r²SCAN on HSE06 geometries predicts that Ca on Al's site next to N on O's site in α-Al2O3 (R-3c) (charge -1, spin 1/2, about C1 symmetry, nucleus: O with 3 Al at 1.81 to 1.93 Å and 1 Ca at 2.29 Å, 2.72 Å from the atom with the most spin) has an oxygen-17 quadrupole coupling constant (QCC) of 3.20 MHz and an atomic spin population (Voronoi partitioning) of 0.012 electrons.
r²SCAN on HSE06 geometries predicts that Sn substituting for Hf adjacent to Nb substituting for Hf (Sn_Hf–Nb_Hf) in m-hafnia (charge 0, spin 1/2, about C1 symmetry, nucleus: O with 1 Nb at 2.16 Å and 3 Hf at 2.16 to 2.26 Å, 2.16 Å from the atom with the most spin) has an oxygen-17 quadrupole coupling constant (QCC) of -1.06 MHz and an atomic spin population (Voronoi partitioning) of 0.038 electrons.
r²SCAN on HSE06 geometries gives Rh substituting for Hf (Rh_Hf) in ordered Hf0.5Zr0.5O2 (Pc) (polar orthorhombic phase, Hf and Zr in alternate (001) planes, charge 0, spin 1/2, about C1 symmetry, nucleus: O with 1 Rh at 1.94 Å and 2 Zr at 2.06 to 2.21 Å, 1.94 Å from the atom with the most spin) an oxygen-17 quadrupole coupling constant (QCC) of -6.47 MHz and an atomic spin population (Voronoi partitioning) of 0.072 electrons.
r²SCAN on HSE06 geometries predicts that Cl substituting for O adjacent to Ca substituting for Ga (Cl_O–Ca_Ga) in beta-gallium(III) oxide (charge +2, spin 1, on the Ga site with 4 O at a mean 1.84 Å and the O site with 3 Ga at a mean 1.91 Å, about C1 symmetry, nucleus: O with 2 Ga at 1.85 to 1.90 Å and 1 Ca at 2.15 Å, 3.83 Å from the atom with the most spin) has an oxygen-17 quadrupole coupling constant (QCC) of 7.72 MHz and an atomic spin population (Voronoi partitioning) of 0.434 electrons.
r²SCAN on HSE06 geometries gives H at an interstitial site adjacent to Ta substituting for Zr (H_i–Ta_Zr) in m-zirconium dioxide (charge -1, spin 1/2, about C1 symmetry, nucleus: O with 2 Zr at 2.02 to 2.11 Å, 1 Ta at 2.09 Å and 1 H at 2.15 Å, 2.09 Å from the atom with the most spin) an oxygen-17 quadrupole coupling constant (QCC) of -1.86 MHz and an atomic spin population (Voronoi partitioning) of 0.032 electrons.